Simulation summary

the perovskite phase of SrSnO3 ((111) film at 0% biaxial strain, space group Pnma, pseudocubic axes a ≤ b ≤ c, single domain at 0 K and fixed strain) was studied in PBEsol (remark: not checked against measurements), where its permittivity between fields of ±1 MV/cm (normal to the film) equals 17.8, its polarization induced by 1 MV/cm (normal to the film) equals 1.48 μC/cm² and its energy density stored at 1 MV/cm (normal to the film) equals 0.74 J/cm³.
TiO2 in the anatase structure (monodomain epitaxial (101) film, misfit strain -1%, C2/m symmetry, ideal anatase cell setting, at 0 K and constant strain) was studied in LDA (remark: the same calculation in r2SCAN+rVV10 missed its lab check), where its permittivity between fields of ±1 MV/cm (normal to the film) equals 54.7, its polarization induced by 1 MV/cm (normal to the film) equals 4.75 μC/cm² and its energy density stored at 1 MV/cm (normal to the film) equals 2.36 J/cm³.
Within LDA, perovskite CaTiO3 with 2 Ca replaced by La and 2 Ti by Al in a supercell of 8 formula units (one special quasirandom structure, stress-free geometry, space group P1, pseudocubic a ≤ b ≤ c, mechanically clamped single domain at 0 K) (remark: the same calculation in r2SCAN+rVV10 missed its lab check; the perovskite cell's tilts and polarity may come from its cation order; the cell is polar, so this may be a frozen ferroelectric's response; r2SCAN+rVV10 overestimates undoped CaTiO3's permittivity) is found to have a permittivity between fields of ±1 MV/cm (along b) of 68.6, a polarization induced by 1 MV/cm (along b, in the stiffer sense) of 5.53 μC/cm², an energy density stored at 1 MV/cm (along b, in the stiffer sense) of 2.63 J/cm³, a polarization induced by 1 MV/cm (along b, in the softer sense) of 6.43 μC/cm² and an energy density stored at 1 MV/cm (along b, in the softer sense) of 3.16 J/cm³.
anatase TiO2 co-doped with 1 Ta on Ti and 1 N on O sites per 16 formula units (lowest arrangement found, stress-free, space group Pm, the ideal anatase cell's axes a ≤ b, single domain at 0 K and fixed strain) was studied in PBEsol (remark: the same calculation in r2SCAN+rVV10 missed its lab check), where its permittivity between fields of ±1 MV/cm (along b) equals 66.8, its polarization induced by 1 MV/cm (along b, in the stiffer sense) equals 5.80 μC/cm², its energy density stored at 1 MV/cm (along b, in the stiffer sense) equals 2.88 J/cm³, its polarization induced by 1 MV/cm (along b, in the softer sense) equals 5.85 μC/cm² and its energy density stored at 1 MV/cm (along b, in the softer sense) equals 2.90 J/cm³.
rutile-type TiO2 with 1 Si substituted for Ti per 8 formula units ((110) film at +2% biaxial strain, space group P1, the ideal rutile cell's axes a ≤ b, single domain at 0 K and fixed strain) was studied in LDA (remark: the same calculation in r2SCAN+rVV10 missed its lab check; functionals disagree on how polar it is; for one orientation of the dopants; seems to include a switch that may be irreversible; the cell is polar, so this may be a frozen ferroelectric's response; undoped rutile TiO2 comes out much too soft), where its permittivity between fields of ±1 MV/cm (normal to the film) equals 183, its polarization induced by 1 MV/cm (normal to the film, in the stiffer sense) equals 15.45 μC/cm² and its energy density stored at 1 MV/cm (normal to the film, in the stiffer sense) equals 3.52 J/cm³.
rutile TiO2 with 2 Y for Ti and 1 O vacancy in 12 formula units (lowest arrangement found, stress-free, space group P1, the ideal rutile cell's axes a ≤ b, single domain at 0 K and fixed strain) was studied in r2SCAN+rVV10 with PBEsol's Born charges and ε∞ (remark: this method missed its lab check; the rutile cell can't hold a distortion that may lower it; functionals disagree on whether it's polar; the soft mode is very sensitive to the pseudopotentials; seems to include a switch that may be irreversible; the cell is polar, so this may be a frozen ferroelectric's response; undoped rutile TiO2 comes out much too soft), where its permittivity between fields of ±1 MV/cm (along b) equals 74.0, its polarization induced by 1 MV/cm (along b, in the stiffer sense) equals 3.83 μC/cm², its energy density stored at 1 MV/cm (along b, in the stiffer sense) equals 1.90 J/cm³, its polarization induced by 1 MV/cm (along b, in the softer sense) equals 9.11 μC/cm² and its energy density stored at 1 MV/cm (along b, in the softer sense) equals 1.88 J/cm³.
Within r2SCAN+rVV10 with PBEsol's Born charges and ε∞, the perovskite phase of SrZrO3 ((111) film at 0% biaxial strain, space group Pnma, pseudocubic axes a ≤ b ≤ c, single domain at 0 K and fixed strain) (remark: not checked against measurements) is found to have a permittivity between fields of ±1 MV/cm (normal to the film) of 35.9, a polarization induced by 1 MV/cm (normal to the film) of 3.09 μC/cm² and an energy density stored at 1 MV/cm (normal to the film) of 1.56 J/cm³.
Within PBEsol, the perovskite phase of LaScO3 ((111) film at 0% biaxial strain, space group Pnma, pseudocubic axes a ≤ b ≤ c, single domain at 0 K and fixed strain) (remark: not checked against measurements; functionals give different space groups) is found to have a permittivity between fields of ±1 MV/cm (normal to the film) of 31.4, a polarization induced by 1 MV/cm (normal to the film) of 2.69 μC/cm² and an energy density stored at 1 MV/cm (normal to the film) of 1.35 J/cm³.
Within LDA, rutile-type TiO2 with 1 Zr substituted for Ti per 8 formula units ((101) layer strained to match IrO2 in plane, space group P-1, indexed on the ideal rutile cell, single domain, fixed lattice vectors, 0 K) (remark: the same calculation in r2SCAN+rVV10 missed its lab check; for one orientation of the dopants; its symmetry isn't settled; undoped rutile TiO2 comes out much too soft) is found to have a permittivity between fields of ±1 MV/cm (normal to the film) of 231, a polarization induced by 1 MV/cm (normal to the film) of 20.41 μC/cm² and an energy density stored at 1 MV/cm (normal to the film) of 7.73 J/cm³.
Within PBEsol, perovskite SrTiO3:Ca (5 Ca_Sr per 8 f.u.) (one quasi-random cell, stress-free, space group Pm, pseudocubic axes a ≤ b ≤ c, single domain at 0 K and fixed strain) (remark: the same calculation in r2SCAN+rVV10 missed its lab check; the perovskite cell's tilts and polarity may come from its cation order; the cell is polar, so this may be a frozen ferroelectric's response; omits the quantum motion that keeps real SrTiO3 non-polar) is found to have a permittivity between fields of ±1 MV/cm (along a) of 201, a polarization induced by 1 MV/cm (along a) of 17.71 μC/cm² and an energy density stored at 1 MV/cm (along a) of 6.40 J/cm³.
Within r2SCAN+rVV10 with PBEsol's Born charges and ε∞, a superlattice of alternating rutile TiO2 and SnO2 layers in the (100) orientation (1 and 1 cation planes in turn, stress-free, space group Cmm2, the ideal rutile cell's axes, single domain at 0 K and fixed strain) (remark: this method missed its lab check; the cell is polar, so this may be a frozen ferroelectric's response; undoped rutile TiO2 comes out much too soft) is found to have a permittivity between fields of ±1 MV/cm (normal to the layers) of 21.6, a polarization induced by 1 MV/cm (normal to the layers) of 1.82 μC/cm² and an energy density stored at 1 MV/cm (normal to the layers) of 0.91 J/cm³.
rutile TiO2 with 1 Be for Ti and 1 O vacancy in 16 formula units (lowest arrangement found, stress-free, space group P1, the ideal rutile cell's axes a ≤ b, single domain at 0 K and fixed strain) was studied in PBEsol (remark: the same calculation in r2SCAN+rVV10 missed its lab check; the rutile cell is partly reconstructed; the rutile cell can't hold a distortion that may lower it; the cell is polar, so this may be a frozen ferroelectric's response; undoped rutile TiO2 comes out much too soft), where its permittivity between fields of ±1 MV/cm (along c) equals 203, its polarization induced by 1 MV/cm (along c, in the stiffer sense) equals 13.39 μC/cm², its energy density stored at 1 MV/cm (along c, in the stiffer sense) equals 5.82 J/cm³, its polarization induced by 1 MV/cm (along c, in the softer sense) equals 22.34 μC/cm² and its energy density stored at 1 MV/cm (along c, in the softer sense) equals 8.76 J/cm³.